Computed values

Crystal; Space group; System; Functional; Remark; Result
one titanium atom on an unsupported 1H-WS2 monolayer with two neighbouring sulfur vacancies on the upper side; -; -; r2SCAN+rVV10; this method missed its lab check; "E_ads at the most favorable site, referenced to the isolated atom, positive for binding 4.99 eV; transition-state energy for penetration relative to the free atom -0.98 eV; relative energy of the deepest site (zero: Ti atom in its bulk) -0.12 eV; ΔE_TS for passing through the sheet (ref. bulk Ti) 3.89 eV; most favourable site energy, adatom on the perfect sheet taken as zero -3.12 eV; energy of the penetration transition state referenced to the adatom on the pristine sheet 0.89 eV"
single Ta atom on freestanding 1T-ZrS2 monolayer with one S vacancy in the top S layer; -; -; RPBE on r2SCAN+rVV10 geometries; "the same calculation in r2SCAN+rVV10 missed its lab check; a lower state that displaces an atom of the sheet isn't counted"; "E_ads at the most favorable site, referenced to the isolated atom, positive for binding 5.57 eV; most favourable site energy, adatom on the perfect sheet taken as zero -0.24 eV"
one Ag atom on a free-standing GaSe monolayer missing one Se atom from its upper face; -; -; RPBE on r2SCAN+rVV10 geometries; the same calculation in r2SCAN+rVV10 missed its lab check; "E_ads at the most favorable site, referenced to the isolated atom, positive for binding 1.11 eV; transition-state energy for penetration relative to the free atom 0.52 eV; most favourable site energy, adatom on the perfect sheet taken as zero -1.06 eV; energy of the penetration transition state referenced to the adatom on the pristine sheet 0.57 eV"
single W atom on freestanding 1H-MoS2 monolayer with an S divacancy formed by removing the top and bottom S atoms of one column; -; -; r2SCAN+rVV10; this method missed its lab check; "E_ads at the most favorable site, referenced to the isolated atom, positive for binding 5.13 eV; transition-state energy for penetration relative to the free atom -2.28 eV; relative energy of the deepest site (zero: W atom in its bulk) 3.23 eV; ΔE_TS for passing through the sheet (ref. bulk W) 6.08 eV; most favourable site energy, adatom on the perfect sheet taken as zero -3.20 eV; energy of the penetration transition state referenced to the adatom on the pristine sheet -0.35 eV"
individual Ru atom on a free-standing 1H-MoSe2 monolayer in which O occupies one Se site of the upper Se plane; -; -; r2SCAN+rVV10; this method missed its lab check; "E_ads at the most favorable site, referenced to the isolated atom, positive for binding 2.86 eV; transition-state energy for penetration relative to the free atom -1.31 eV; relative energy of the deepest site (zero: Ru atom in its bulk) 3.81 eV; ΔE_TS for passing through the sheet (ref. bulk Ru) 5.36 eV; most favourable site energy, adatom on the perfect sheet taken as zero -0.40 eV; energy of the penetration transition state referenced to the adatom on the pristine sheet 1.16 eV"
one vanadium atom on an unsupported 1H-MoS2 monolayer with two neighbouring sulfur vacancies on the upper side; -; -; HSE06+rVV10 on r2SCAN+rVV10 geometries; the same calculation in r2SCAN+rVV10 missed its lab check; "E_ads at the most favorable site, referenced to the isolated atom, positive for binding 4.03 eV; transition-state energy for penetration relative to the free atom -1.21 eV; most favourable site energy, adatom on the perfect sheet taken as zero -2.02 eV; energy of the penetration transition state referenced to the adatom on the pristine sheet 0.79 eV"
Cu; Fm-3m; interstitial H paired with interstitial N, 108-site supercell, pair separation 3.57 Å, 1 common host neighbor, H coordinated by 6 Cu and N by 6 Cu; r²SCAN; not checked against measurements; E_b (positive if bound) -0.026 eV
single Ru atom on freestanding 1H-WSe2 monolayer with two adjacent Se column vacancies (four Se atoms missing); -; -; RPBE on r2SCAN+rVV10 geometries; the same calculation in r2SCAN+rVV10 missed its lab check; "E_ads at the most favorable site, referenced to the isolated atom, positive for binding 4.28 eV; transition-state energy for penetration relative to the free atom -3.92 eV; most favourable site energy, adatom on the perfect sheet taken as zero -2.68 eV; energy of the penetration transition state referenced to the adatom on the pristine sheet -2.31 eV"
Al; Fm-3m; Ru_Al-N_i pair, separated by 3.45 Å, 2 host atoms adjacent to both, 4 Al around N, 108-site supercell; PBEsol on rescaled r2SCAN geometries; "not checked against measurements; takes r2SCAN's k-mesh correction, which is too large for this functional; may not be converged with the k-mesh"; E_b (positive if bound) 0.019 eV
one Sb atom on free-standing monolayer h-BN with a single N vacancy; -; -; rev-vdW-DF2 on r2SCAN+rVV10 geometries; the same calculation in r2SCAN+rVV10 missed its lab check; "E_ads at the most favorable site, referenced to the isolated atom, positive for binding 4.30 eV; transition-state energy for penetration relative to the free atom 2.10 eV; most favourable site energy, adatom on the perfect sheet taken as zero -4.12 eV; energy of the penetration transition state referenced to the adatom on the pristine sheet 2.27 eV"
single Zn adatom on freestanding graphene with a trivacancy (V3); -; -; rev-vdW-DF2 on r2SCAN+rVV10 geometries; the same calculation in r2SCAN+rVV10 missed its lab check; "E_ads at the most favorable site, referenced to the isolated atom, positive for binding 2.00 eV; most favourable site energy, adatom on the perfect sheet taken as zero -1.87 eV"
single Mo adatom on free-standing pristine monolayer 1H-WSe2 under 6% biaxial tensile strain; -; -; rev-vdW-DF2 on r2SCAN+rVV10 geometries; the same calculation in r2SCAN+rVV10 missed its lab check; E_ads at the most favorable site, referenced to the isolated atom, positive for binding 4.78 eV